Calculated properties

According to r2SCAN, Li2CsAsI6 (#148) has an orientationally averaged effective hole mass (harmonic average) of 1.722 m_0, a G_VRH of 5.55 GPa, a Young's modulus E in the Hill approximation of 14.09 GPa, an elastic constant C11 of 24.95 GPa and an elastic constant C12 of 7.19 GPa.